r2SCAN run on RbPdAuCl4 (Imma) finished: volume = 29 Å³/atom